First-principles data

Formula & Case & Theory & Hydrogen–fluorine distance for the bond that the reaction forms [Å] & Mayer bond order of the new H–F bond made by the reaction \\
\hline
prereaction complex for gas-phase formation of NbFI$_4$ and HF from NbF$_2$I$_3$ and HI by protonolysis & singlet & ωB97X-D3(BJ) & 3.98 & 0.00 \\